## reaction Ru(CH2CHCHCH2)(PhEt)* → Ru(PhEt)* + CH2CHCHCH2* on Ru(0001) precovered with 7.5 H per nm², 1.59 nm² cell, PhEt: ethylbenzene
harmonic transition-state theory on RPBE//rev-vdW-DF2 results
remark: the barrier may be far too high, as the path may not begin at the reactant's lowest pose; DFT didn't follow the whole path; may be too fast, as any rise to the separated fragments isn't counted
200 °C forward rate constant, log10(k/s⁻¹): -1.1
300 °C forward rate constant, log10(k/s⁻¹): 1.3
400 °C forward rate constant, log10(k/s⁻¹): 3.0
common logarithm of the reaction probability per surface collision from the gas phase at 300 °C, layer blocking not included: -14.6